Simulation summary

Nb4VC2N3 in P-6m2 (-2.25% [11-20] uniaxial strain) was studied in DFT-r2SCAN, where its near-Fermi-level density of states (DOS, window half-width ≈ 0.2 eV) equals 0.488 states/eV per atom, its elastic strain energy equals 7.893 meV/atom and its uniaxial stress σ (positive in tension) equals -10.43 GPa.